Calculated properties

Task: estimate the r²SCAN with spin–orbit coupling result for CB electrons in Ag2GeTeO6 [R3] (remark: The undoped crystal's own electrons and holes change the coefficient by 10 μV/K or more up to 10¹⁸ per cm³ at 900 K, and the second set's often at heavier doping and lower temperature too. Those values hang on the gap, and on giving electrons and holes the same relaxation time. r2SCAN usually makes a gap too narrow. HSE06 gives these bands a gap of 1.97 eV).
Answer: thermopower at room temperature for a doping level of 1e+18 cm⁻³ -330 μV K⁻¹, thermopower at room temperature for a doping level of 1e+19 cm⁻³ -149 μV K⁻¹ and thermopower at room temperature for a doping level of 1e+20 cm⁻³ -41 μV K⁻¹

Q: What does r²SCAN with spin–orbit coupling give for electrons in LiTa3O8 [C2/c]?
A: The thermopower at room temperature for a doping level of 1e+18 cm⁻³ is -603 μV K⁻¹, the thermopower at room temperature for a doping level of 1e+19 cm⁻³ is -406 μV K⁻¹, the thermopower at room temperature for a doping level of 1e+20 cm⁻³ is -214 μV K⁻¹ and the thermopower at room temperature for a doping level of 1e+21 cm⁻³ is -62 μV K⁻¹.

Task: estimate the HSE06 with spin–orbit coupling result for CB electrons in double perovskite Sr2CdWO6 [P21/c].
Answer: thermopower at room temperature for a doping level of 1e+18 cm⁻³ -620 μV K⁻¹, thermopower at room temperature for a doping level of 1e+19 cm⁻³ -424 μV K⁻¹, thermopower at room temperature for a doping level of 1e+20 cm⁻³ -245 μV K⁻¹ and thermopower at room temperature for a doping level of 1e+21 cm⁻³ -118 μV K⁻¹

Task: estimate the HSE06 with spin–orbit coupling result for hole carriers in RhBi2 [P21/c].
Answer: thermopower at room temperature for a doping level of 1e+18 cm⁻³ 35 μV K⁻¹, thermopower at room temperature for a doping level of 1e+19 cm⁻³ 42 μV K⁻¹, thermopower at room temperature for a doping level of 1e+20 cm⁻³ 82 μV K⁻¹ and thermopower at room temperature for a doping level of 1e+21 cm⁻³ 54 μV K⁻¹

Task: estimate the r²SCAN with spin–orbit coupling result for CB electrons in Ba2CaSeO6 [Fm-3m].
Answer: thermopower at room temperature for a doping level of 1e+18 cm⁻³ -415 μV K⁻¹, thermopower at room temperature for a doping level of 1e+19 cm⁻³ -224 μV K⁻¹, thermopower at room temperature for a doping level of 1e+20 cm⁻³ -76 μV K⁻¹ and thermopower at room temperature for a doping level of 1e+21 cm⁻³ -48 μV K⁻¹

Q: What does r²SCAN with spin–orbit coupling give for hole carriers in NaZn(CO3)(OH) [Pc]?
A: The thermopower at room temperature for a doping level of 1e+18 cm⁻³ is 695 μV K⁻¹, the thermopower at room temperature for a doping level of 1e+19 cm⁻³ is 497 μV K⁻¹, the thermopower at room temperature for a doping level of 1e+20 cm⁻³ is 304 μV K⁻¹ and the thermopower at room temperature for a doping level of 1e+21 cm⁻³ is 142 μV K⁻¹.

Q: What does r²SCAN with spin–orbit coupling give for hole carriers in indium monobismuthide [P4/nmm] (remark: The undoped crystal's own electrons and holes change the coefficient by 10 μV/K or more up to 10²⁰ per cm³ at 300 K, up to 10²¹ at 600 K and up to 10²¹ at 900 K, and the second set's often at heavier doping and lower temperature too. Those values hang on the overlap, and on giving electrons and holes the same relaxation time. r2SCAN can close a real gap. HSE06 gives these bands no gap)?
A: The thermopower at room temperature for a doping level of 1e+18 cm⁻³ is 34 μV K⁻¹, the thermopower at room temperature for a doping level of 1e+19 cm⁻³ is 34 μV K⁻¹, the thermopower at room temperature for a doping level of 1e+20 cm⁻³ is 34 μV K⁻¹ and the thermopower at room temperature for a doping level of 1e+21 cm⁻³ is 23 μV K⁻¹.

Q: What does HSE06 with spin–orbit coupling give for CB electrons in CaAg2GeSe4 [I222]?
A: The thermopower at room temperature for a doping level of 1e+18 cm⁻³ is -319 μV K⁻¹, the thermopower at room temperature for a doping level of 1e+19 cm⁻³ is -155 μV K⁻¹ and the thermopower at room temperature for a doping level of 1e+20 cm⁻³ is -66 μV K⁻¹.

Task: estimate the HSE06 with spin–orbit coupling result for CB electrons in Bi2ZnO4 [C2/m].
Answer: thermopower at room temperature for a doping level of 1e+18 cm⁻³ -484 μV K⁻¹, thermopower at room temperature for a doping level of 1e+19 cm⁻³ -290 μV K⁻¹, thermopower at room temperature for a doping level of 1e+20 cm⁻³ -117 μV K⁻¹ and thermopower at room temperature for a doping level of 1e+21 cm⁻³ -26 μV K⁻¹

Q: What does r²SCAN with spin–orbit coupling give for CB electrons in ordered Sb2Se1.5S1.5 [P21/m] (remark: The undoped crystal's own electrons and holes change the coefficient by 10 μV/K or more up to 10¹⁸ per cm³ at 900 K, and the second set's often at heavier doping and lower temperature too. Those values hang on the gap, and on giving electrons and holes the same relaxation time. r2SCAN usually makes a gap too narrow. HSE06 gives these bands a gap of 1.47 eV)?
A: The thermopower at room temperature for a doping level of 1e+18 cm⁻³ is -492 μV K⁻¹, the thermopower at room temperature for a doping level of 1e+19 cm⁻³ is -294 μV K⁻¹, the thermopower at room temperature for a doping level of 1e+20 cm⁻³ is -106 μV K⁻¹ and the thermopower at room temperature for a doping level of 1e+21 cm⁻³ is -27 μV K⁻¹.

Q: What does r²SCAN with spin–orbit coupling give for CB electrons in AlGeS [R-3m] (remark: The undoped crystal's own electrons and holes change the coefficient by 10 μV/K or more up to 10¹⁸ per cm³ at 600 K and up to 10¹⁹ at 900 K, and the second set's often at heavier doping and lower temperature too. Those values hang on the gap, and on giving electrons and holes the same relaxation time. r2SCAN usually makes a gap too narrow. HSE06 gives these bands a gap of 0.78 eV)?
A: The thermopower at room temperature for a doping level of 1e+18 cm⁻³ is -564 μV K⁻¹, the thermopower at room temperature for a doping level of 1e+19 cm⁻³ is -366 μV K⁻¹, the thermopower at room temperature for a doping level of 1e+20 cm⁻³ is -176 μV K⁻¹ and the thermopower at room temperature for a doping level of 1e+21 cm⁻³ is -50 μV K⁻¹.

Task: estimate the HSE06 with spin–orbit coupling result for hole carriers in cubic lanthanum gallium oxide.
Answer: thermopower at room temperature for a doping level of 1e+18 cm⁻³ 820 μV K⁻¹, thermopower at room temperature for a doping level of 1e+19 cm⁻³ 622 μV K⁻¹, thermopower at room temperature for a doping level of 1e+20 cm⁻³ 427 μV K⁻¹ and thermopower at room temperature for a doping level of 1e+21 cm⁻³ 248 μV K⁻¹

Q: What does HSE06 with spin–orbit coupling give for hole carriers in B2 TiOs?
A: The thermopower at room temperature for a doping level of 1e+18 cm⁻³ is -1 μV K⁻¹, the thermopower at room temperature for a doping level of 1e+19 cm⁻³ is -1 μV K⁻¹, the thermopower at room temperature for a doping level of 1e+20 cm⁻³ is -1 μV K⁻¹ and the thermopower at room temperature for a doping level of 1e+21 cm⁻³ is 2 μV K⁻¹.

Task: estimate the r²SCAN with spin–orbit coupling result for CB electrons in FePS [P21/c] (remark: The undoped crystal's own electrons and holes change the coefficient by 10 μV/K or more up to 10¹⁸ per cm³ at 600 K and up to 10²⁰ at 900 K, and the second set's often at heavier doping and lower temperature too. Those values hang on the gap, and on giving electrons and holes the same relaxation time. r2SCAN usually makes a gap too narrow).
Answer: thermopower at room temperature for a doping level of 1e+18 cm⁻³ -593 μV K⁻¹, thermopower at room temperature for a doping level of 1e+19 cm⁻³ -395 μV K⁻¹, thermopower at room temperature for a doping level of 1e+20 cm⁻³ -205 μV K⁻¹ and thermopower at room temperature for a doping level of 1e+21 cm⁻³ -67 μV K⁻¹

Task: estimate the r²SCAN with spin–orbit coupling result for electrons in Rb6OBr4 [R-3c].
Answer: thermopower at room temperature for a doping level of 1e+18 cm⁻³ -372 μV K⁻¹, thermopower at room temperature for a doping level of 1e+19 cm⁻³ -185 μV K⁻¹ and thermopower at room temperature for a doping level of 1e+20 cm⁻³ -55 μV K⁻¹

Q: What does r²SCAN with spin–orbit coupling give for hole carriers in Ag2AlBSe4 [I-4]?
A: The thermopower at room temperature for a doping level of 1e+18 cm⁻³ is 630 μV K⁻¹, the thermopower at room temperature for a doping level of 1e+19 cm⁻³ is 434 μV K⁻¹, the thermopower at room temperature for a doping level of 1e+20 cm⁻³ is 249 μV K⁻¹ and the thermopower at room temperature for a doping level of 1e+21 cm⁻³ is 108 μV K⁻¹.

Q: What does HSE06 with spin–orbit coupling give for CB electrons in ordered Mg0.5Zn0.5O [Pna21]?
A: The thermopower at room temperature for a doping level of 1e+18 cm⁻³ is -351 μV K⁻¹, the thermopower at room temperature for a doping level of 1e+19 cm⁻³ is -166 μV K⁻¹ and the thermopower at room temperature for a doping level of 1e+20 cm⁻³ is -46 μV K⁻¹.

Task: estimate the r²SCAN with spin–orbit coupling result for CB electrons in SrYGa3O7 [Cmm2].
Answer: thermopower at room temperature for a doping level of 1e+18 cm⁻³ -374 μV K⁻¹, thermopower at room temperature for a doping level of 1e+19 cm⁻³ -186 μV K⁻¹ and thermopower at room temperature for a doping level of 1e+20 cm⁻³ -56 μV K⁻¹

Q: What does r²SCAN with spin–orbit coupling give for CB electrons in Li3Ag2Ge3 [Pn-3m] (remark: The undoped crystal's own electrons and holes change the coefficient by 10 μV/K or more up to 10²¹ per cm³ at 300 K, up to 10²¹ at 600 K and up to 10²¹ at 900 K, and the second set's often at heavier doping and lower temperature too. Those values hang on the overlap, and on giving electrons and holes the same relaxation time. r2SCAN can close a real gap. HSE06 gives these bands no gap)?
A: The thermopower at room temperature for a doping level of 1e+18 cm⁻³ is -22 μV K⁻¹, the thermopower at room temperature for a doping level of 1e+19 cm⁻³ is -22 μV K⁻¹, the thermopower at room temperature for a doping level of 1e+20 cm⁻³ is -22 μV K⁻¹ and the thermopower at room temperature for a doping level of 1e+21 cm⁻³ is -14 μV K⁻¹.

Q: What does r²SCAN with spin–orbit coupling give for hole carriers in RhV3O9 [C2/c] (remark: The undoped crystal's own electrons and holes change the coefficient by 10 μV/K or more up to 10¹⁹ per cm³ at 900 K, and the second set's often at heavier doping and lower temperature too. Those values, of which some even have their sign reversed, hang on the gap, and on giving electrons and holes the same relaxation time. r2SCAN usually makes a gap too narrow. HSE06 gives these bands a gap of 2.19 eV)?
A: The thermopower at room temperature for a doping level of 1e+18 cm⁻³ is 706 μV K⁻¹, the thermopower at room temperature for a doping level of 1e+19 cm⁻³ is 508 μV K⁻¹, the thermopower at room temperature for a doping level of 1e+20 cm⁻³ is 310 μV K⁻¹ and the thermopower at room temperature for a doping level of 1e+21 cm⁻³ is 113 μV K⁻¹.

Q: What does r²SCAN with spin–orbit coupling give for CB electrons in orthorhombic gallium sesquiselenide [Imm2]?
A: The thermopower at room temperature for a doping level of 1e+18 cm⁻³ is -268 μV K⁻¹, the thermopower at room temperature for a doping level of 1e+19 cm⁻³ is -104 μV K⁻¹ and the thermopower at room temperature for a doping level of 1e+20 cm⁻³ is -62 μV K⁻¹.

Q: What does HSE06 with spin–orbit coupling give for CB electrons in BiAlTeO6 [P312]?
A: The thermopower at room temperature for a doping level of 1e+18 cm⁻³ is -449 μV K⁻¹, the thermopower at room temperature for a doping level of 1e+19 cm⁻³ is -257 μV K⁻¹, the thermopower at room temperature for a doping level of 1e+20 cm⁻³ is -108 μV K⁻¹ and the thermopower at room temperature for a doping level of 1e+21 cm⁻³ is -38 μV K⁻¹.

Task: estimate the r²SCAN with spin–orbit coupling result for hole carriers in Bi3O4F [R-3m].
Answer: thermopower at room temperature for a doping level of 1e+18 cm⁻³ 720 μV K⁻¹, thermopower at room temperature for a doping level of 1e+19 cm⁻³ 522 μV K⁻¹, thermopower at room temperature for a doping level of 1e+20 cm⁻³ 327 μV K⁻¹ and thermopower at room temperature for a doping level of 1e+21 cm⁻³ 149 μV K⁻¹

Q: What does HSE06 with spin–orbit coupling give for hole carriers in arsenious sulfide [C2/m]?
A: The thermopower at room temperature for a doping level of 1e+18 cm⁻³ is 597 μV K⁻¹, the thermopower at room temperature for a doping level of 1e+19 cm⁻³ is 400 μV K⁻¹, the thermopower at room temperature for a doping level of 1e+20 cm⁻³ is 214 μV K⁻¹ and the thermopower at room temperature for a doping level of 1e+21 cm⁻³ is 70 μV K⁻¹.